DFT results

With RPBE on rescaled r2SCAN geometries (VASP), we obtain for Ru-site P at the (111) ISF in ruthenium metal (Fm-3m) (referenced to the corresponding site in the bulk crystal) (remark: not checked against measurements; the reference site may not be converged) a segregation energy in a hexagonally stacked layer 1.1 Å from the fault centre of 0.312 eV, a segregation energy in a cubic-stacked layer 3.2 Å from the fault centre of 0.136 eV and a segregation energy in a cubic-stacked layer 5.4 Å from the fault centre of -0.021 eV. With HSE06 on r2SCAN geometries (VASP), we obtain for Sc replacing Si at the coherent twin interface with (111) twin plane in silicon (Fd-3m) (charge state -1, relative to its bulk site) (remark: not checked against measurements; a lower structure may be missing) a segregation energy in a hexagonally stacked layer 1.2 Å from the fault centre of -0.043 eV and a segregation energy in a cubic-stacked layer 2.0 Å from the fault centre of -0.041 eV. With PBEsol on rescaled r2SCAN geometries (VASP), we obtain for Tl substituting for Si at the (0001) single Shockley-type stacking fault, (3,1) in Zhdanov notation, in silicon carbide (P63mc) (4H, Zhdanov symbol read toward the Si-face, q = -1, referenced to its hexagonal site in bulk on the low-energy side of the polar stacking fault) (remark: not checked against measurements; uncertain by about 0.005 eV from the potential step across the fault) a segregation energy E_seg (negative if favorable) in locally cubic stacking, 0.9 Å from the fault center on the anion-face side of 0.014 eV and a relative energy of the site with local hexagonal stacking 1.6 Å from the fault midplane on the cation-face side of -0.069 eV. Calculations on Cu replacing Al at the coherent twin interface with (111) twin plane in aluminum (Fm-3m) (referenced to the corresponding site in the bulk crystal) with PBEsol on rescaled r2SCAN geometries (VASP) (remark: not checked against measurements) yield a segregation energy in a hexagonally stacked layer 0.0 Å from the fault centre of 0.023 eV, a segregation energy in a cubic-stacked layer 2.3 Å from the fault centre of 0.033 eV and a segregation energy in a cubic-stacked layer 4.6 Å from the fault centre of -0.014 eV. With PBEsol on rescaled r2SCAN geometries (VASP), we obtain for Y on Ga's site at the antiphase boundary on (110) in GaAs (F-43m) (after sliding sideways from the ideal structure, charge 0, relative to its site in the bulk) (remark: not checked against measurements; the reference site may not be converged) a site energy at 0.9 Å from the fault center with 1 Ga and 3 As neighbors of 0.407 eV and a segregation energy at a site with 4 arsenic neighbours, 3.0 Å from the fault centre of -0.174 eV. Calculations on Cr_i at the (111) ESF in germanium (Fd-3m) (net charge +1, measured from its minimum-energy position in the bulk) with HSE06 on r2SCAN geometries (VASP) (remark: not checked against measurements) yield a segregation energy at a site with 4 germanium neighbours, 0.5 Å from the fault centre of -0.033 eV and a segregation energy at a site with 6 germanium neighbours, 3.3 Å from the fault centre of -0.112 eV. With HSE06 on r2SCAN geometries (VASP), we obtain for an interstitial helium atom at a (110)-oriented antiphase boundary in gallium antimonide (F-43m) (net charge 0, measured from its minimum-energy position in the bulk) (remark: not checked against measurements) a site energy at 1.1 Å from the fault center with 3 Ga and 1 Sb neighbors of 0.026 eV and a segregation energy at a site with 4 gallium neighbours, 3.2 Å from the fault centre of -0.012 eV. Calculations on Au-site As at the (111) ISF in gold (Fm-3m) (referenced to the corresponding site in the bulk crystal) with r2SCAN (VASP) (remark: not checked against measurements) yield a segregation energy in a hexagonally stacked layer 1.2 Å from the fault centre of -0.074 eV, a segregation energy in a cubic-stacked layer 3.6 Å from the fault centre of -0.039 eV, a segregation energy in a cubic-stacked layer 6.0 Å from the fault centre of -0.013 eV and a segregation energy in a cubic-stacked layer 10.7 Å from the fault centre of -0.001 eV. Calculations on Sn substituting for P at the (110) antiphase boundary in gallium(III) phosphide (F-43m) (laterally shifted from the ideal geometry, q = -1, referenced to the corresponding bulk site) with r2SCAN (VASP) (remark: not checked against measurements; the reference site may not be converged) yield a site energy at 1.0 Å from the fault center with 1 P and 3 Ga neighbors of -0.599 eV, a segregation energy at a site with 4 gallium neighbours, 2.9 Å from the fault centre of 0.137 eV, a segregation energy at a site with 4 gallium neighbours, 4.8 Å from the fault centre of -0.050 eV and a segregation energy at a site with 4 gallium neighbours, 6.8 Å from the fault centre of 0.121 eV.